formula; theory; E − E_initial [eV]
Si: silicon with 2 Si and 1 Sn added, structure 14bd44; PBEsol; -0.61